Computed values

R-3 MgTiO3(01-12) on R-3m Sr3P2O8(01-12)
functional: r2SCAN+rVV10 with HSE06 band edges
valence band offset ΔEv (positive if lower in Sr₃P₂O₈): 0.400 eV
conduction band offset ΔEc (positive if lower in Sr₃P₂O₈): -1.87 eV

AgAlO₂(101̄0) (P6₃/mmc)/SiGe(110) (F4̄3m) stack
functional: r2SCAN+rVV10 with HSE06 band edges
valence band offset ΔEv (positive if lower in SiGe): -1.47 eV
conduction band offset ΔEc (positive if lower in SiGe): 0.399 eV

F-43m GaSb(110) on P212121 GeF2(011)
functional: r2SCAN+rVV10 with HSE06 band edges
valence band offset ΔEv (positive if lower in GeF₂): 2.69 eV
conduction band offset ΔEc (positive if lower in GeF₂): -1.84 eV

AgAlTe₂(101) (I4̄2d)/CsHgF₃(110) (Pm3̄m) stack
functional: r2SCAN+rVV10 with HSE06 band edges
valence band offset ΔEv (positive if lower in CsHgF₃): 2.19 eV
conduction band offset ΔEc (positive if lower in CsHgF₃): 1.82 eV

BaCl₂(001) (Pnma)/BaSi₂O₅(100) (Pnma) stack
functional: r2SCAN+rVV10 with HSE06 band edges
valence band offset ΔEv (positive if lower in BaSi₂O₅): 0.0860 eV
conduction band offset ΔEc (positive if lower in BaSi₂O₅): -0.344 eV

F-43m CdSe(110) on Fm-3m GeTe(110), fit 2
functional: r2SCAN+rVV10 with HSE06 band edges
valence band offset ΔEv (positive if lower in GeTe): -1.24 eV
conduction band offset ΔEc (positive if lower in GeTe): -0.131 eV

Bi₂GeO₅(110) (Cmc2₁)/HfGeTe₄(010) (Cmc2₁) stack
functional: r2SCAN+rVV10 with HSE06 band edges
valence band offset ΔEv (positive if lower in HfGeTe₄): -2.07 eV
conduction band offset ΔEc (positive if lower in HfGeTe₄): 0.814 eV

YScO₃(100) (Pnma)/Na₂PtO₂(001) (Immm) stack
functional: r2SCAN+rVV10 with HSE06 band edges
valence band offset ΔEv (positive if lower in Na₂PtO₂): -1.73 eV
conduction band offset ΔEc (positive if lower in Na₂PtO₂): 1.38 eV

SrZrO₃(110) (Pm3̄m)/InGaP₂(100) (P4̄m2) [zincblende (110)] stack
functional: r2SCAN+rVV10 with HSE06 band edges
valence band offset ΔEv (positive if lower in InGaP₂): -2.76 eV
conduction band offset ΔEc (positive if lower in InGaP₂): 0.305 eV

MoTe₂(0001) (P6₃/mmc)/Y₃TaO₇(110) (C222₁) stack
functional: r2SCAN+rVV10 with HSE06 band edges
valence band offset ΔEv (positive if lower in Y₃TaO₇): 1.72 eV
conduction band offset ΔEc (positive if lower in Y₃TaO₇): -2.14 eV

ZnSe(111)A (F4̄3m)/SnSe(100) (Pnma) stack
functional: r2SCAN+rVV10 with HSE06 band edges
valence band offset ΔEv (positive if lower in SnSe): -0.522 eV
conduction band offset ΔEc (positive if lower in SnSe): 0.837 eV

GdTaO₄(001) (P2/c)/HfO₂(210) (Pca2₁) stack
functional: r2SCAN+rVV10 with HSE06 band edges
remark: 4f levels left out
valence band offset ΔEv (positive if lower in HfO₂): -0.895 eV
conduction band offset ΔEc (positive if lower in HfO₂): -1.33 eV